{"compound": "amorphous In-Zn oxide (In:Zn = 1:3)", "system": "Zn atom (bonded to 5 O; 3.17 Å from the defect) at an O vacancy holding one H (charge +1; as H on metal; the missing O was bonded to 2 In and 2 Zn; nearest metals In at 2.1 Å, Zn at 2.2 Å, In at 2.5 Å, Zn at 2.7 Å and Zn at 2.7 Å)", "method": "LAK on r2SCAN geometries", "remark": "such values missed their lab check; a learned potential made the glass", "quadrupole coupling C_Q of ⁶⁷Zn [MHz]": 22.2}
{"compound": "melt-quenched amorphous InGaZnO4 (quench rate 3 K/ps)", "system": "Ga atom (bonded to 4 O; 3.84 Å from the defect) at interstitial H (charge -1; as H on metal; nearest metals Zn at 1.8 Å, Zn at 2.0 Å, Ga at 2.0 Å, Ga at 2.8 Å and Zn at 3.1 Å)", "method": "LAK on r2SCAN geometries", "remark": "such values missed their lab check; a learned potential made the glass; usually not the lowest form at this charge; the sign means little, as η is near 1", "quadrupole coupling C_Q of ⁷¹Ga [MHz]": -24.0}
{"compound": "Hf0.5Zr0.5O2 in the polar orthorhombic Pca2_1 phase", "system": "(001)-oriented film at +1% epitaxial strain, biaxial, one Hf16Zr16O64 special quasirandom structure, uniform switching through the t-phase", "method": "PBEsol", "remark": "the same calculation in r2SCAN+rVV10 missed its lab check; real films switch at far lower fields", "intrinsic coercive field from the path's steepest slope (forward) [MV/cm]": 13.4, "intrinsic coercive field from the path's steepest slope (backward) [MV/cm]": 13.3}
{"compound": "homogeneous gas reaction in which TiI4 and TiCl4 swap ligands to yield TiClI3 and TiCl3I", "method": "transition-state theory with Eckart tunneling on r2SCAN-D4//ωB97X-D3(BJ)", "remark": "not checked against measurements", "log10 of the rate constant in cm³ molecule⁻¹ s⁻¹ (100 °C, high-pressure limit)": -18.5, "log10 of the rate constant in cm³ molecule⁻¹ s⁻¹ (200 °C, high-pressure limit)": -17.8, "log10 of the rate constant in cm³ molecule⁻¹ s⁻¹ (300 °C, high-pressure limit)": -17.3, "log10 of the rate constant in cm³ molecule⁻¹ s⁻¹ (400 °C, high-pressure limit)": -16.9}
{"compound": "the gas-phase reaction Rh(acnac)3 + NH3 → Rh(NH2)(acnac)2 + Hacnac", "system": "acnac: 4-methylamino-3-penten-2-onato", "method": "r2SCAN-D4//PBE0-D3(BJ)", "remark": "not checked against measurements; the saddle lies below the separated products; the barrier from the reactants' complex may be much higher", "activation enthalpy at 298 K (one step, from separated reactants) [kJ/mol]": 45.9}
{"compound": "amorphous mixed oxide of indium, gallium and zinc in the atomic proportions 3:1:2", "system": "random O atom, no defects", "method": "LAK with a full core hole on r2SCAN geometries", "remark": "such values missed their lab check; a learned potential made the glass", "centroid of the O K-edge absorption (over 528 to 548 eV, with 1 eV broadening, calibrated to ZnO's measured peak, mean over 32 sites) [eV]": 538.40, "centroid of the O K-edge absorption (over 528 to 548 eV, with 1 eV broadening, calibrated to ZnO's measured peak, lowest of 32 sites) [eV]": 538.06, "centroid of the O K-edge absorption (over 528 to 548 eV, with 1 eV broadening, calibrated to ZnO's measured peak, highest of 32 sites) [eV]": 538.98, "scatter (1σ) of the centroid of the O K-edge absorption (over 32 sites) [eV]": 0.22, "centroid of the O K-edge absorption (over 528 to 548 eV, with 1 eV broadening, calibrated to ZnO's measured peak, mean over the 4 sites where it's bonded to 3 In) [eV]": 538.37, "centroid of the O K-edge absorption (over 528 to 548 eV, with 1 eV broadening, calibrated to ZnO's measured peak, mean over the 8 sites where it's bonded to 3 In and 1 Zn) [eV]": 538.31}
{"compound": "clean Ru(0001) surface", "system": "reaction Ru(chd)(CO)3 → Ru(chd)(CO)2* + CO* (Ru(chd)(CO)3 = tricarbonyl(1,3-cyclohexadiene)ruthenium), in-plane cell area 1.01 nm², pressure of the gas 10 Pa", "method": "transition-state theory on r2SCAN+rVV10", "remark": "this method missed its lab check on sticking probabilities", "log10 of the net rate per site in s⁻¹, ignoring competing reactions (150 °C)": 4.2, "log10 of the net rate per site in s⁻¹, ignoring competing reactions (250 °C)": 4.1, "log10 of the net rate per site in s⁻¹, ignoring competing reactions (350 °C)": 4.1, "log10 of the net rate per site in s⁻¹, ignoring competing reactions (450 °C)": 4.0}
{"compound": "single Ta atom on a freestanding h-BN sheet, one layer thick, with a divacancy", "method": "rev-vdW-DF2 on r2SCAN+rVV10 geometries", "remark": "not checked against measurements; leaving the opening costs more", "barrier to pass through the sheet from where it lands [eV]": 0.98}
{"compound": "C", "space_group": "Fd-3m", "system": "Cl on C's site, charge 0, spin 3/2, about C2v symmetry, nucleus: Cl with 4 C at 1.72 to 2.05 Å, part of the defect, 2.05 Å from the atom with the most spin", "method": "DD-PBE0 on HSE06 geometries", "remark": "the ground state is unsure; the isotropic part lacks core polarization", "isotropic ³⁵Cl hyperfine coupling a [MHz]": 360, "axial ³⁵Cl hyperfine coupling b (A∥ = a + 2b) [MHz]": -15.8}
{"compound": "bond-switching model of amorphous SiO2 at normal density", "system": "one Ne atom, guest at the saddle point in one glass model's migration bottleneck, inside a ring with 7 Si and 7 O members, centred 2.39 Å from the nearest atom before gas insertion, tightest contact Ne to O 2.49 Å", "method": "r2SCAN+rVV10", "remark": "the glass is a bond-switching model; the top is approximate, as no saddle converged", "harmonic wavenumber of the guest with the glass held still (highest mode) [cm-1]": 220, "harmonic wavenumber of the guest with the glass held still (2nd highest mode) [cm-1]": 170}
{"compound": "clean Si(111)-2×2 with adatoms", "system": "band of the symmetric P-H stretch of PH2 bonded to Si (one mode per cell) at the reacting site after the step PH3(g) → PH2* + H* (at an adatom and the nearest rest atom (bare Si and bare Si)), in-plane cell area of 1.5 nm²", "method": "r2SCAN+rVV10", "remark": "not checked against measurements; this method's intensities are noisy on Si and Ge, and weak ones by twofold or more; the product may have lower forms", "infrared intensity (per cell, field normal to the surface) [km/mol]": 2.8}
{"compound": "an O vacancy holding two H in amorphous In-Ga oxide (In:Ga = 1:2)", "system": "mean over sites", "method": "HSE06 (relaxed in HSE06)", "remark": "a learned potential made the glass; not checked against measurements; a larger cell would probably lower r2SCAN's barrier at some sites", "lowest single-hop barrier (charge 0, from two H on metals to H2) [eV]": 1.91, "lowest single-hop barrier (charge 0, from two H on metals to one H on metal and a hydroxyl) [eV]": 1.30}